## C10H14N2O4Se (space group P2_1, No. 4)
r2SCAN+rVV10 results
volume: 9 Å³/atom

## SrCd3(CO3)4 (space group R32, No. 155)
r2SCAN meta-GGA results
electron density of states mass: 0.75 m_e
effective density of conduction states at 300 K: 1.6e+19 per cm³
distance to the next conduction band: 1.85 eV
hole mass: 3.1 m_e
hole density of states mass: 3.1 m_e
effective density of valence states at 300 K: 1.4e+20 per cm³